a-InGaZnO4 (low density, 4.75 g/cc), Ga atom (bonded to 4 O at 1.83 to 1.87 Å) (the higher in coupling of 2 such), pristine structure from quench run 6; LAK on r2SCAN geometries (remark: such values missed their lab check; a learned potential made the glass); quadrupole coupling C_Q of ⁷¹Ga: 17.0 MHz